Computed values

HSE06+D3 run on CdSbAs (space group No. 24) finished: theoretical direct band gap = 1.34 eV, crystal density = 6.53 g/cm3
DFT-r2SCAN run on calcium fluorotitanate (space group No. 225), (100) surface finished: surface formation energy = 0.33 J m-2
r2SCAN+U+rVV10 run on PdFeSbO5 (space group No. 14) finished: theoretical Eg = 1.01 eV
DFT-r2SCAN run on AlV2Ti (space group No. 216) finished: bulk modulus B0 = 125 GPa
r2SCAN+rVV10 run on RuSnPd2Te6 (space group No. 6) finished: ΔEf = -0.34 eV/atom
DFT-r2SCAN run on AlAu6Si (space group No. 121) finished: net spin moment = 0.00 μB/atom
r2SCAN+U run on Cr4La4O11 (space group No. 13) finished: mean atomic volume = 12.3 Å3/atom
r2SCAN+U run on CrAuCuO5 (space group No. 33) finished: mean atomic volume = 14.7 Å3/atom
r2SCAN+rVV10 run on WS4 (space group No. 5) finished: net spin moment = 0.00 μB/atom
G₀W₀@r2SCAN run on ZnSb2Te4 (space group No. 164), start: r²SCAN finished: G0W0-corrected r2SCAN minimum direct band gap = 0.69 eV, minimum direct gap minus fundamental gap from G0W0 on top of r2SCAN = 0.00 eV
DFT-r2SCAN run on GaGe (space group No. 44) finished: ΔEf = 0.07 eV/atom
DFT-r2SCAN run on Mo2Si (space group No. 140), (312) surface finished: surface formation energy = 2.56 J m-2
DFT-r2SCAN run on Ca4AuSb3 (space group Cc) finished: net spin moment = 0.00 μB/atom
DFT-r2SCAN run on NbLaO (space group No. 129) finished: theoretical Eg = 0.00 eV
r2SCAN+U run on NiIn3O6 (space group P-1) (remark: the magnetic order is undecided) finished: maximum magnetic moment on an individual atom = 1.54 μB, magnetisation μ0M = 0.10 T, modulus of the electron spin polarization P(EF) = 100 %, magnetic energy difference ΔE = E_other − EFM (lowest-energy other order) = 0.0 meV per magnetic atom
r2SCAN+rVV10 run on CrAlScFeTe6 (space group No. 8) finished: mean atomic volume = 28.9 Å3/atom
DFT-r2SCAN run on Co2Fe3Y (space group No. 191), (21-32) surface finished: surface formation energy = 2.12 J m-2
r2SCAN+U run on MnFeBO4 (space group Pnma) finished: bulk modulus B0 = 159 GPa
r2SCAN+rVV10 run on Ir2SnO7 (space group No. 14) finished: mean atomic volume = 11.3 Å3/atom
DFT-r2SCAN run on Ag2TaSbO6 (space group C2/m) finished: static k value = 14.1
r2SCAN+U run on MoFe2O6 (space group No. 60) finished: mean atomic volume = 12.6 Å3/atom
an optimally tuned hybrid with spin-orbit coupling run on LaBN2 (space group P-1) finished: theoretical Eg = 3.33 eV
DFT-r2SCAN run on Al3C2 (space group C2/c) finished: crystal density = 2.90 g/cm3, energy above the lowest-energy combination of other phases = 34 meV/atom, E_coh = 5.37 eV/atom, density of states at the Fermi level = 0.02 per eV per atom
DFT-r2SCAN run on SnCa3 (space group No. 221) finished: net spin moment = 0.00 μB/atom